interstitial O near the SiO2/4H-SiC interfaces on both polar faces, 4H-SiC (0001) Si-face/SiO2, interface 1, 4.6 Å into the 4H-SiC, charge 0 bonded to 1 C and 1 Si, charge -2 bonded to 3 Si / r²SCAN (remark: one site in one model; the same calculation in HSE06 missed its lab check) / 0/-2 trap level above the valence band edge of 4H-SiC: 2.46 eV